Simulation summary

crystal, space group, case, expt., method, remark, calculated band gap [eV]
Co1 Mn1 Pt1 V1, No. 47, -, -, GGA-PBEsol, doubtful, 0.0
In1 Ru2 Y3, No. 123, -1% uniaxial strain along [100], -, HSE, -, 0.0
Cs2 Hf1 O3, No. 63, -, -, DD-RSH-CAM, -, 7.0
La4Ag3Au, P4/mmm, at 1 GPa, -, r²SCAN, -, 0.0
Ge1 Mo1 W2, No. 40, -, -, LAK, -, 0.0
LaFBr2, R3m, on the lattice of LaFI2, -, HSE06+D3, doubtful: two programs disagree under rev-vdW-DF2, 5.4
C10H10Br2N2Pd, C2/m, -2% biaxial strain in the (100) plane, -, HSE, -, 3.5
Hf3Zr2In3, Immm, -, -, SOGGA, -, 0.0
Cd1 Mg2 S2 Te1, No. 36, -, -, GLLB-SC, -, 4.0
C₄H₁₀NO₅Re, No. 29, at 2 GPa, -, HSEsol+SOC, -, 5.2
ordered SrSi₀.₅Ge₀.₅H₆, No. 166, -, -, DD-RSH-CAM, -, 2.6
tetragonal BiOBr, No. 129, -, band gap 2.87 eV, HSE06+D3, -, 3.2
Se1 Sn3 Te2, No. 139, -, -, WC, -, 0.0
Rh3 Sn4, No. 166, -, -, HSE, -, 0.0
ordered Mg₀.₅Zn₀.₅SnTe₂, No. 10, -, -, HSE, -, 0.0
HCl, Pnma, at 1.5 GPa, -, LDA, -, 5.0
Pt2 S10 Ti2 V1, No. 164, -, -, rev-vdW-DF2, -, 0.0
Ag1 In2 Zn1, No. 166, +2.4% biaxial strain in the (0001) plane, -, GGA-PBEsol, -, 0.0
Br1 In1 O1, No. 59, -, -, MS1, -, 2.7
Au4Ag2Bi3, C2/m, -, -, HSE, -, 0.0
Ba3 Se4 Zn1, No. 167, -0.8% uniaxial strain along [0001], -, TASK, -, 3.1
Er1 La1 Li2 Si2, No. 164, on the lattice of LaErCu2Si2, -, HSE, -, 0.0
Ge2 Mn2 U1, No. 139, "+3.6% biaxial strain in the (001) plane, other dimensions held", "unstrained Ge2 Mn2 U1 (ThCr2Si2 type, I4/mmm): band gap 0 eV (a metal, no gap)", HISS, -, 0.0
Mg2 Mo1 O4, No. 15, -, -, HSE, -, 2.3